We ran ωB97X-D3(BJ) on the gas-phase conversion of WO2ClF to WO2F2 via protonolysis by HF with release of HCl and found that its W-F distance (new bond in the first product) is 1.85 Å, its W-F Mayer bond order (new bond in the first product) is 0.96, its Hirshfeld charge on the W in the first product is 1.00 e, its H-Cl distance (new bond in the second product) is 1.28 Å and its H-Cl Mayer bond order (new bond in the second product) is 0.99.